{"compound": "B2 Be2 N5 P1", "space_group": "C2, no. 5", "method": "r²SCAN", "ρ [g cm⁻³]": 3.36, "decomposition energy (negative if stable) [meV/atom]": 108, "E_coh [eV/atom]": 5.88}